DFT results

Compound; Space group; System; Functional; Ionization energy (IE) calculated with a semilocal XC functional [eV]; Semilocal EA [eV]
(010) TlAgZn₇Be₇S₁₆ surface; Cm; against: water; DFT (r2SCAN); 5.58; 4.66